Calculated properties

- Sr$_2$ZnF$_6$ in Cmce, (010) slab, top layer F, then Sr, from the bulk band edges: r²SCAN electron affinity 1.42 eV
- diamond-cubic Ge, sulfur-arsenic pair (SGe–AsGe): HSE06 (remark: shallow levels aren't counted) only stable charge 1 e
- cubic perovskite SrSiO$_3$, oxygen-site carbon (CO): r2SCAN with HSE06 band edges (remark: further charges may be stable) unpaired electrons (charge +4) 0.00, unpaired electrons (charge 0) 2, unpaired electrons (charge -1) 1, unpaired electrons (charge -2) 0.00
- Sr6YCr(BO3)6 in R-3, neutral Sr vacancy, Sr-rich: r2SCAN+U formation energy 9.35 eV